{"formula": "a regular Si-Si bond near the interface of SiO2 on Si0.5Ge0.5(001) strained to Si", "case": "1.6 Å into the Si0.5Ge0.5 from interface 1, total charge 0, reaction: Si-Si + HF → Si-F + H-Si", "xc": "DFT-r2SCAN", "remark": "one path at one site in one model; the products have a lower arrangement; not checked against measurements", "barrier height for the reverse reaction [eV]": 1.68, "energy change of the reaction (products minus reactants) [eV]": 0.21}
{"formula": "amorphous SiO₂ with 4.1 OH/nm²", "case": "tetrakis(dimethylamido)hafnium adsorbed on a full inhibitor layer of (3-aminopropyl)triethoxysilane (bound by APTES + H* → SiC7H18NO2* + C2H6O; 1.4 per nm²), A = 1.45 nm² per cell", "xc": "transition-state theory on HSE06-D3(BJ)//r²SCAN+rVV10", "remark": "not checked against measurements; one patch of a glass that a learned potential made; the slab has a lower form; with estimated vibrations", "lg(k_des/s⁻¹), molecular desorption, T = 150 °C": 11.8}
{"formula": "wurtzite GaN with 4.17% Zn and 2.08% Nb on the cation sublattice", "case": "zero stress, one Ga₄₅Zn₂NbN₄₈ SQS supercell, best unconstrained minimum-energy path found for switching 48 f.u.", "xc": "HSE06 on r²SCAN+rVV10 geometries", "remark": "not checked against measurements", "polarisation switching barrier [meV per formula unit]": 106.6}
{"formula": "[Ge(OH)₆]²⁻(aq) + HF(aq) ⇌ [GeF(OH)₅]²⁻(aq) + H₂O", "xc": "r²SCAN-D4/SMD//B3LYP-D4 with 12 explicit outer waters", "remark": "not checked against measurements, and ωB97M-V/SMD's mean absolute error on binding constants is 1.8 log units", "log10(Keq) at T = 25 °C": 4.4}